Calculated properties

MgZn₃Se₄ (space group P-43m) by r2SCAN => computed band gap Eg 2.13 eV